{"compound": "2H-WSe₂", "space_group": "P6₃/mmc", "system": "vacancy on the selenium sublattice, 2H polytype, at the measured lattice, charge 0, atom: Se with 3 W at 2.49 Å, 3.5 Å from the defect", "method": "r2SCAN", "remark": "the vacancy's electrons may be shared out unevenly", "ground-state q_Bader(Se) [e]": -0.53, "defect-induced change in the Bader charge on selenium [e]": 0.01}